r2SCAN predicts that the (001) surface of Nb₂HfO₆ (space group P4₂/mnm) (17.9 Å film) (remark: doubtful: the cells may differ in a second way, such as a distortion that only some of them made, so their differences needn't come from the stated change) has a CBM depth below vacuum of 3.48 eV.